{"formula": "the reaction Ni(acac)2(g) + 8 O2(g) → Ni(s) + 10 CO2(g) + 7 H2(g)", "case": "acac: acetylacetonate", "xc": "CCSD(T) with measured sublimation enthalpies", "reaction enthalpy at 298 K [eV]": -32.69}